Calculated properties

Mo(110) with one threefold-site O atom per two top-layer Mo atoms (2×1 periodicity), surface Mo atom (bonded to O and 10 Mo, and to O and C of the adsorbate; 1.1 Å below the adsorbate-free surface's top heavy atom; one of 2 alike) beside intact adsorbed tricarbonyl(2,3-dimethylbutadiene)ruthenium, θ = 0.89 nm⁻² by r²SCAN ΔSCF on r²SCAN+rVV10 geometries (remark: its lab check passed, but had no case like this; at best metastable, as a reacted form is lower) -> Mo 3d5/2 core-level binding energy relative to E$_{F}$ (calibrated against one experimental peak) 228.13 eV, XPS chemical shift of Mo 3d5/2 from the substrate component 0.24 eV, ΔBE_initial(Mo 3d5/2) vs. substrate peak 0.35 eV, final-state (screening) contribution to the Mo 3d5/2 binding energy shift from the substrate line -0.11 eV